DFT results

When a complex of a C dopant on an O site and a Mg dopant on a Hf site in m-hafnium dioxide (net charge +2, at the O lattice position having 3 Hf atoms 2.04 to 2.14 Å away) is calculated with r²SCAN, the Bader charge of O (mean over 2 atoms 3.5 Å from the defect's centre, the lower in value of 2 sorts there) is -1.33 e, the Bader charge of O (one atom 3.5 Å from the defect's centre, the higher in value of 2 sorts there) is -1.29 e, the Bader charge of O (one atom 4.0 Å from the defect's centre) is -1.30 e, the Bader charge of Hf (one atom 4.1 Å from the defect's centre) is 2.65 e and the Bader charge of O (one atom 4.1 Å from the defect's centre) is -1.34 e.

When an In atom (neighbours O at 2.12, 2.15, 2.16 and 2.25 Å; H at 1.86 Å; nearest metal Zn at 2.97 Å; 1.86 Å from the defect) at an O vacancy holding one H (charge +1; as H on metal; the missing O was bonded to 2 In and 1 Zn; nearest metals In at 2.0 Å, In at 2.1 Å, Zn at 2.2 Å, Zn at 3.1 Å and Ga at 3.2 Å) in a-InGaZnO4 at a low density of 5.24 g/cm³ is calculated with r2SCAN ΔSCF (remark: not checked against measurements; a learned potential made the glass; without the cell's charged background, about 0.2 eV higher per unit of positive charge), the core-level In 3d binding-energy shift (relative to its element's mean in the defect-free film) is 0.41 eV.

When S substituting for Mo at the coincidence interface of tetragonal MoSi2(110) with N-terminated TiN(111) (one solute atom per 0.71 nm², matched at 4:9 surface cells, rotated by 0.1°, TiN strained by 0.9% and 0.6%) is calculated with RPBE (remark: the same calculation in r2SCAN missed its lab check; an idealized interface, with no sites tried inside the TiN; the fracture surfaces are metastable; a lower, rearranged form isn't counted), the Rice-Wang change in the work of separation per solute atom (negative if embrittling) (solute on the MoSi2 fracture surface) is -3.21 eV.

We ran transition-state theory on rev-vdW-DF2 on a single copper atom on the clean, distorted (100) face of cubic TaN (remark: the same calculation in r2SCAN+rVV10 missed its lab check on barriers; the saddle is unconfirmed; a soft, vacancy-free slab, unlike the real crystal; only a scale, as the barrier is under 3 kT) and found that its rate per path of hopping in the easiest direction (100 °C) is 1e+11 s⁻¹, its rate per path of hopping in the easiest direction (250 °C) is 2.2e+11 s⁻¹ and its rate per path of hopping in the easiest direction (400 °C) is 3.3e+11 s⁻¹.

We ran ωB97X-D3(BJ) on the homogeneous gas reaction SiH2I2 + SiH2 → SiH3SiHI2 (bond insertion) and found that its Si-H distance (broken bond, in the product) is 3.15 Å, its Si-H Mayer bond order (broken bond, in the product) is 0.00, its Si-Si distance (new bond in the product) is 2.32 Å, its Si-Si Mayer bond order (new bond in the product) is 0.93, its Si-H distance (new bond in the product) is 1.49 Å and its Si-H Mayer bond order (new bond in the product) is 0.95.

We ran harmonic transition-state theory on r2SCAN+rVV10//rev-vdW-DF2 on Rh(111): cyclo[C(CHCH3)CHCHCHCH]* → cyclo[C(CHCH2)CHCHCHCH]* + H* (remark: the same calculation in rev-vdW-DF2 missed its lab check on barriers; the slab's lower magnetic state isn't used) and found that its log10 of the forward rate constant in s⁻¹ (200 °C) is 7.7, its log10 of the forward rate constant in s⁻¹ (300 °C) is 8.6, its log10 of the forward rate constant in s⁻¹ (400 °C) is 9.2, its log10 of the backward rate constant in s⁻¹ (300 °C, per site at unit coverages) is 5.9 and its log10 of the reaction probability per collision from the gas (300 °C) is 0.0.

We ran PBE0-D3(BJ) on r2SCAN+rVV10 geometries on one Kr atom in amorphous Si4O5N2 (at one cell's lowest site, centred 2.68 Å from the nearest atom of the undisturbed glass, closest contact Kr to O 2.88 Å) (remark: not checked against measurements; a learned potential made the glass) and found that its solution energy (from the free gas, negative if bound) is 0.15 eV.

When a Mo dopant on an Al site in α-aluminium oxide (R-3c, no. 167) (charge +3, atom: O with 1 Mo at 1.83 Å and 3 Al at 1.94 to 2.15 Å, 1.8 Å from the defect) is calculated with HSE06 ΔSCF on r2SCAN geometries (remark: such values missed their lab check), the core-level O 1s binding-energy shift (relative to the perfect crystal) is 2.33 eV.

When the surface reaction CH2NH2(ads) → CH2NH(ads) + H(ads) on ScSi(010) with mixed Sc/Si termination (c < a < b) is calculated with optB88-vdW//rev-vdW-DF2 (remark: the same calculation in rev-vdW-DF2 missed its lab check), the activation barrier from the adsorbed reactant is 1.06 eV.

When a single O adatom supported on a WSe2 monolayer sheet is calculated with r2SCAN+rVV10 (remark: this method missed its lab check on barriers; the saddle lies beneath the surface), the hopping diffusion barrier in the easiest direction is 2.374 eV.

We ran r2SCAN-D4//ωB97X-D3(BJ) on gaseous Co(NMe2)2 (name: bis(dimethylamido)cobalt) (remark: not checked against measurements) and found that its vertical ionization energy is 6.46 eV and its adiabatic electron affinity is 1.10 eV.

We ran PBE0-D3(BJ)//ωB97X-D3(BJ) on dissociative electron ionisation of an isolated WF3Cl3 molecule into WF3Cl2⁺, atomic chlorine and 2 outgoing electrons (remark: not checked against measurements) and found that its thermochemical threshold energy at 0 K is 11.39 eV.

When TiO2:Al,F (rutile, 1 Al_Ti + 1 F_O in 16 f.u.) (space group Cm, lowest-energy configuration sampled, fully relaxed at zero pressure, a ≤ b in the parent rutile frame) is calculated with PBEsol on r2SCAN+rVV10 geometries (remark: not checked against measurements), the mean Born effective charge of Ti along a is 5.97 e, the mean Born effective charge of Ti along b is 5.97 e, the mean Born effective charge of Ti along c is 7.38 e, the mean Born effective charge of Al along a is 3.78 e, the mean Born effective charge of Al along b is 3.78 e and the mean Born effective charge of Al along c is 3.79 e.

We ran harmonic transition-state theory on optB88-vdW//rev-vdW-DF2 on the decomposition of chemisorbed or physisorbed CH3NC(CH3)NC to surface-bound CH2NC(CH3)NC and H on Co/Si-terminated CoSi(100) (remark: the same calculation in rev-vdW-DF2 missed its lab check on barriers) and found that its log10 of the forward rate constant in s⁻¹ (200 °C) is 5.0, its log10 of the forward rate constant in s⁻¹ (300 °C) is 6.2, its log10 of the forward rate constant in s⁻¹ (400 °C) is 7.1 and its log10 of the backward rate constant in s⁻¹ (300 °C, per site at unit coverages) is 8.9.

We ran PBEsol on layered hexagonal AlN alloyed with Zn and Si (8.33% and 8.33% of the cation sublattice, respectively), flat layers imposed (Al40Zn4Si4N48 SQS supercell, one configuration, coherent with wurtzite (0001) at -1% biaxial strain) (remark: not checked against measurements) and found that its lattice constant a is 3.078 Å and its lattice constant c is 4.538 Å.

We ran r²SCAN on an O atom (bonded to 1 In and 2 Ga at 1.85 to 2.12 Å) in amorphous In-Ga-O with In:Ga = 1:5 (melt-quench model no. 1, without defects) (remark: such values missed their lab check; a learned potential made the glass) and found that its quadrupole coupling C_Q of ¹⁷O is 6.27 MHz and its field-gradient asymmetry η is 0.18.